First-principles data

[BEEF-vdW] Hg4ZnSe2Te3 (R3m): calculated band gap = 0.00 eV
[r2SCAN+D3(BJ)-ATM] Ba2YAuO6 (Fm-3m): calculated band gap = 2.17 eV
[sX-LDA] Ca2AgBiTe4 (P2/m): calculated band gap = 0.88 eV
[LAK] C2H2Cl4 (P21/c): calculated band gap = 5.72 eV
[N12-SX] InSbS3 (P3m1): calculated band gap = 1.41 eV
[optPBE-vdW] Ir3Sn4 (R-3m): calculated band gap = 0.00 eV
[r2SCAN+SOC] Ru6PtNi2 (P-3m1), at 6 GPa: calculated band gap = 0.00 eV
[PBEsol] BaBi2Al2O7 (R32), uniaxial ε_[0001] = -3%, ε⊥ = 0: calculated band gap = 3.19 eV
[GW (G₀W₀@r2SCAN)] Sr3Sb2O8 (R-3m): calculated band gap = 5.10 eV
[r²SCAN] SnGeSeTe (R3m), (10-10) plane strained biaxially by +2%: calculated band gap = 0.34 eV
[HSE06] Ti5Te4 (I4/m): calculated band gap = 0.00 eV
[HSE06] Ti5Cu3Pt2 (P3m1): calculated band gap = 0.00 eV
[HSE06] AlSe (I4/mmm): calculated band gap = 0.65 eV
[HSE06] Sn2Ge3Se2Te3 (C2/m): calculated band gap = 0.29 eV
[HSE06] Pb7STe6 (R-3m), at 8 GPa: calculated band gap = 0.68 eV
[r2SCANh] C2F3N (Cmc2_1), at 3 GPa: calculated band gap = 8.35 eV
[PBEsol+DMFT] RhMnSe4 (C2/m): calculated band gap = 0.00 eV
[GW (G₀W₀@HSE06)] ordered Si0.5Sn0.5 (I-4), (001) plane strained biaxially by -0.8%: calculated band gap = 0.89 eV
[HSE06+D3(BJ)] C10H16N4O4 (P2_1/c): calculated band gap = 4.80 eV
[WC] Zr2NbSi2 (P4/mbm), -3.6% strain applied along the [110] axis: calculated band gap = 0.00 eV
[optB88-vdW] VHf2NbO8 (Cmm2): calculated band gap = 0.00 eV
[HSE06] Sr2MgIn3 (Cm): calculated band gap = 0.00 eV
[SCAN+rVV10] RaMgAsH (P3m1): calculated band gap = 2.27 eV
[HSE06] PbGe7 (P-4m2): calculated band gap = 0.00 eV